According to PET-MAD-S 1.6 (machine-learned potential), HfTiAsP (No. 186) has a K0 of 127 GPa. At the LDA level, NaCuSe (P63/mmc) shows a K0 of 49 GPa. According to HSE06+D3(BJ), Ti₂SiBiTe₂ (No. 115) has a K0 of 106 GPa. According to PET-MAD-S 1.6+D3(BJ) (machine-learned potential), C4H6Cl10Ge4 (P-1) has a K0 of 9 GPa. According to PBEsol, LiNbIrTl (F-43m) (on the lattice of LiNbIrAl) has a K0 of 269 GPa. At the PBEsol level, LiVIrAl (No. 216) shows a K0 of 177 GPa. According to PET-OMat-S (machine-learned potential), CoTaMo₄ (No. 65) has a K0 of 213 GPa. According to MACE-MPA-0 (machine-learned potential), BeAg2PbSe4 (I-4) has a K0 of 48 GPa. At the PET-OMat-S (machine-learned potential) level, HfTa3Nb4 (I41/amd) shows a K0 of 157 GPa. At the r²SCAN level, LaRuCrSi₂ (No. 119) shows a K0 of 114 GPa. According to r²SCAN, Cs₂H₂Te (No. 15) has a K0 of 11 GPa. At the PET-OMat-S (machine-learned potential) level, SrMoFeP₂ (No. 119) shows a K0 of 73 GPa. According to PBEsol, MnNi (No. 65) (remark: doubtful) has a K0 of 169 GPa. At the PET-OMat-S (machine-learned potential) level, CaSe (P63/mmc) shows a K0 of 46 GPa. In experiments on CaSe (NaCl type, Fm-3m), the bulk modulus is 49 GPa (mean cation polyhedral modulus, equals crystal's by symmetry). According to PET-OMat-S (machine-learned potential), Ir₃NiCu₂ (No. 99) has a K0 of 226 GPa. At the PET-MAD-S 1.6 (machine-learned potential) level, In₄B₂Sb₃As₃ (No. 115) shows a K0 of 63 GPa.